DFT results

When alpha-gadolinium pyrosilicate is calculated with DFT-r2SCAN, the Pugh's ductility index (B/G) is 2.64, the longitudinal sound velocity is 5.89 km/s, the transverse wave speed c$_T$ is 2.95 km/s, the Debye velocity is 3.31 km/s, the characteristic Debye temperature Θ is 427 K and the amorphous limit of the lattice thermal conductivity is 1.2 W/m-K.
When tetragonal Mo3 Nb2 (P4/mmm) is calculated with DFT-r2SCAN (remark: metallic, and in good metals electrons carry most of the heat), the Pugh's ductility index (B/G) is 2.65, the longitudinal sound velocity is 6.07 km/s, the transverse wave speed c$_T$ is 3.04 km/s, the Debye velocity is 3.41 km/s, the characteristic Debye temperature Θ is 399 K and the amorphous limit of the lattice thermal conductivity is 1.0 W/m-K. Experimentally, Nb0.4Mo0.6 (alloy, bcc, Im-3m) has a Debye temperature of 429 K (calorimetric).
We ran DFT-r2SCAN on trigonal Bi2 In4 S9 (P$\bar{3}$c1) and found that its Pugh's ductility index (B/G) is 3.06, its longitudinal sound velocity is 4.51 km/s, its transverse wave speed c$_T$ is 2.15 km/s, its Debye velocity is 2.42 km/s, its characteristic Debye temperature Θ is 250 K and its amorphous limit of the lattice thermal conductivity is 0.59 W/m-K.
We ran r2SCAN+rVV10 on monoclinic Cu2 Hg1 Se2 Si1 Te2 (C2) and found that its Pugh's ductility index (B/G) is 2.58, its longitudinal sound velocity is 3.84 km/s, its transverse wave speed c$_T$ is 1.94 km/s, its Debye velocity is 2.18 km/s, its characteristic Debye temperature Θ is 222 K and its amorphous limit of the lattice thermal conductivity is 0.51 W/m-K.
When orthorhombic Er2 Pt1 (Pnma) is calculated with DFT-r2SCAN (remark: metallic, and in good metals electrons carry most of the heat), the Pugh's ductility index (B/G) is 2.99, the longitudinal sound velocity is 3.08 km/s, the transverse wave speed c$_T$ is 1.48 km/s, the Debye velocity is 1.67 km/s, the characteristic Debye temperature Θ is 172 K and the amorphous limit of the lattice thermal conductivity is 0.40 W/m-K.
We ran DFT-r2SCAN on YHf2Ir3 (P4/mmm) (remark: metallic, and in good metals electrons carry most of the heat) and found that its Pugh's ductility index (B/G) is 5.10, its longitudinal sound velocity is 3.80 km/s, its transverse wave speed c$_T$ is 1.50 km/s, its Debye velocity is 1.70 km/s, its characteristic Debye temperature Θ is 191 K and its amorphous limit of the lattice thermal conductivity is 0.54 W/m-K.
We ran DFT-r2SCAN on TaFeRh6 (P4/mmm) (remark: metallic, and in good metals electrons carry most of the heat) and found that its Pugh's ductility index (B/G) is 1.86, its longitudinal sound velocity is 5.99 km/s, its transverse wave speed c$_T$ is 3.35 km/s, its Debye velocity is 3.73 km/s, its characteristic Debye temperature Θ is 461 K and its amorphous limit of the lattice thermal conductivity is 1.2 W/m-K.
When LaZn3Si2 (C2/m) is calculated with DFT-r2SCAN (remark: metallic, and in good metals electrons carry most of the heat), the Pugh's ductility index (B/G) is 2.91, the longitudinal sound velocity is 4.41 km/s, the transverse wave speed c$_T$ is 2.14 km/s, the Debye velocity is 2.41 km/s, the characteristic Debye temperature Θ is 271 K and the amorphous limit of the lattice thermal conductivity is 0.69 W/m-K.
We ran DFT-r2SCAN on tetragonal Au1 Ni2 Sc2 (P4/mbm) (remark: metallic, and in good metals electrons carry most of the heat) and found that its Pugh's ductility index (B/G) is 3.05, its longitudinal sound velocity is 4.59 km/s, its transverse wave speed c$_T$ is 2.19 km/s, its Debye velocity is 2.47 km/s, its characteristic Debye temperature Θ is 291 K and its amorphous limit of the lattice thermal conductivity is 0.79 W/m-K.
When cubic Ga8 Zn3 (Pm$\bar{3}$m) is calculated with DFT-r2SCAN (remark: metallic, and in good metals electrons carry most of the heat), the Pugh's ductility index (B/G) is 2.31, the longitudinal sound velocity is 4.04 km/s, the transverse wave speed c$_T$ is 2.12 km/s, the Debye velocity is 2.37 km/s, the characteristic Debye temperature Θ is 268 K and the amorphous limit of the lattice thermal conductivity is 0.67 W/m-K.
When cubic C1 La1 Rh3 (Pm$\bar{3}$m) is calculated with DFT-r2SCAN (remark: metallic, and in good metals electrons carry most of the heat), the Pugh's ductility index (B/G) is 3.49, the longitudinal sound velocity is 5.14 km/s, the transverse wave speed c$_T$ is 2.34 km/s, the Debye velocity is 2.64 km/s, the characteristic Debye temperature Θ is 317 K and the amorphous limit of the lattice thermal conductivity is 0.89 W/m-K.
When orthorhombic Ba1 Bi2 Mg1 Sr1 (Cmc2$_1$) is calculated with r2SCAN+rVV10, the Pugh's ductility index (B/G) is 1.58, the longitudinal sound velocity is 3.07 km/s, the transverse wave speed c$_T$ is 1.80 km/s, the Debye velocity is 1.99 km/s, the characteristic Debye temperature Θ is 178 K and the amorphous limit of the lattice thermal conductivity is 0.33 W/m-K.